Calculated properties

According to SOGGA, Pb2CaBr6 (No. 166) (remark: doubtful) has a directionally averaged hole effective mass (harmonic mean) of 1.113 m_e.
According to GGA-PBEsol, Cd7SeTe6 (R3m) has a directionally averaged hole effective mass (harmonic mean) of 0.135 m_e, a GH of 14.24 GPa, a VRH-averaged elastic modulus E of 38.41 GPa, an elastic tensor component C11 of 65.25 GPa and an elastic tensor component C12 of 32.65 GPa.
According to GGA-PBEsol, ordered LiTe0.5S1.5 (No. 9) has a directionally averaged hole effective mass (harmonic mean) of 0.604 m_e.
According to AM05, CaSr3SO3 (No. 38) has a directionally averaged hole effective mass (harmonic mean) of 0.748 m_e.
At the MS1 level, TaLaSrBaO6 (No. 146) shows a directionally averaged hole effective mass (harmonic mean) of 2.106 m_e and an E_mix (ref. Ba2LaTaO6 and Sr2LaTaO6, both R-3) of 3.955 meV atom⁻¹.
According to GGA-PBEsol, BiAgBaSe3 (No. 11) (remark: doubtful) has a directionally averaged hole effective mass (harmonic mean) of 1.258 m_e.
At the mBEEF level, ordered MgS0.25Se0.5Te0.25 (No. 115) (remark: doubtful) shows a directionally averaged hole effective mass (harmonic mean) of 0.736 m_e.
According to N12, CsRb2Cl3 (P-3m1) (remark: doubtful) has a directionally averaged hole effective mass (harmonic mean) of 2.297 m_e.
At the PBEsol+D3(BJ) level, Ag2Cs2SiC3 (No. 25) (remark: doubtful: it relaxed to a cell whose proportions differ from the given one's by over 8%) shows a directionally averaged hole effective mass (harmonic mean) of 1.529 m_e.
At the r2SCAN+D3(BJ) level, AuPS2 (No. 6) (remark: doubtful) shows a directionally averaged hole effective mass (harmonic mean) of 0.818 m_e.
At the SOGGA level, AgC2N3 (No. 63) (remark: doubtful) shows a directionally averaged hole effective mass (harmonic mean) of 1.159 m_e.
At the LMBJ level, Ca2MgS3 (P-3m1) shows a directionally averaged hole effective mass (harmonic mean) of 0.675 m_e.
At the r²SCAN level, Zn2HgCd3S6 (No. 156) shows a directionally averaged hole effective mass (harmonic mean) of 0.449 m_e.
According to GGA-PBEsol, Cu2InBTe2Se2 (P1) has a directionally averaged hole effective mass (harmonic mean) of 0.182 m_e, a GH of 29.00 GPa, a VRH-averaged elastic modulus E of 76.24 GPa, a Γ-point frequency of the computational cell's topmost phonon branch of 521.0 cm^-1, an E_mix (ref. Cu2InBSe4 and Cu2InBTe4, both I-4) of 11.92 meV atom⁻¹ and a Hill-averaged Poisson ratio of 0.315.
At the GGA-PBEsol level, SrPbHf2S5O (Imm2) shows a directionally averaged hole effective mass (harmonic mean) of 1.039 m_e and a Γ-point frequency of the computational cell's topmost phonon branch of 598.4 cm^-1.
At the rev-vdW-DF2 level, ThCaI2Br4 (No. 5) (remark: doubtful) shows a directionally averaged hole effective mass (harmonic mean) of 2.220 m_e.